DFT results

[r2SCAN] GaSiAsP2 [Pnma]: formation energy = -0.26 eV/atom
[r²SCAN+rVV10] trigonal Mg3CdTa2O9 [P3]: formation energy = -2.89 eV/atom
[r2SCAN] orthorhombic LaAu [Cmcm]: formation energy = -0.90 eV/atom
[r2SCAN] BaSn4Ta4O15 [Cm]: formation energy = -2.52 eV/atom
[r²SCAN+rVV10] orthorhombic CsAuP [Cmce]: formation energy = -0.59 eV/atom
[r²SCAN+rVV10] Li4CdAs2 [Pmm2]: formation energy = -0.68 eV/atom
[vdW-DF3-opt2] ScOCl [R-3m]: formation energy = -3.21 eV/atom [expt.: ScOCl (Pmmn): formation enthalpy = -957.3 kJ/mol (298 K)]
[r2SCAN] orthorhombic Sr4NiPdCu2 [Pmma]: formation energy = -0.20 eV/atom
[r2SCAN] cubic NiHg2In2 [Pn-3m]: formation energy = -0.05 eV/atom
[LDA] CsMgBr3 [P63/mmc]: formation energy = -1.70 eV/atom
[r2SCAN] orthorhombic Ba2MoO5 [Pna21]: formation energy = -2.82 eV/atom
[r²SCAN+rVV10] triclinic HgReO4 [P-1]: formation energy = -1.42 eV/atom
[r2SCAN] monoclinic ThC4 [C2/m]: formation energy = 0.26 eV/atom
[r2SCAN] monoclinic W2MoPt [P21/m]: formation energy = -0.12 eV/atom
[r2SCAN] Zn4P2Se [P42/nmc]: formation energy = -0.42 eV/atom
[r2SCAN] orthorhombic ZrNbP [Pnma]: formation energy = -1.20 eV/atom